(10-10)-oriented hexagonal Sr<sub>2</sub>Cu<sub>3</sub>Al<sub>6</sub> surface (space group P-62m), 20.1 Å thick / hybrid DFT (HSE06) (remark: doubtful) / DOS within ~0.2 eV of E<sub>F</sub>: 0.262 states/eV per atom
hexagonal Mg<sub>3</sub>Y<sub>3</sub>PdCuGa (space group P-6) / r2SCAN+SOC / DOS within ~0.4 eV of E<sub>F</sub>: 0.676 states/eV per atom
rhombohedral Pd<sub>4</sub>In<sub>3</sub> (space group R-3), Pb incorporated on the In sublattice (Pb<sub>In</sub>), site fraction 1/12 / DFT-LDA / DOS within ~0.4 eV of E<sub>F</sub>: 0.357 states/eV per atom
tetragonal SrMg<sub>6</sub>Ga<sub>2</sub> (space group P4/mmm) / rev-vdW-DF2 / DOS within ~0.4 eV of E<sub>F</sub>: 0.394 states/eV per atom
rhombohedral MgPb<sub>3</sub>S<sub>2</sub>Se<sub>2</sub> (space group R3m), Sb incorporated on the Pb sublattice (Sb<sub>Pb</sub>) (next to 6 S), site fraction 1/12 / DFT (r2SCAN) / ΔE<sub>sub</sub>: 1.86 eV
CrMnO2F2 (space group Cmmm) / DFT-LDA / theoretical bandgap: 0.00 eV
RbPtO6I (space group P312) / TM (remark: doubtful) / effective mass of electrons: 2.05 m_0
YScPd (space group P31m), neutral Sc vacancy, 27-atom cell / DFT (PBEsol) / DOS within ~0.4 eV of E<sub>F</sub>: 1.086 states/eV per atom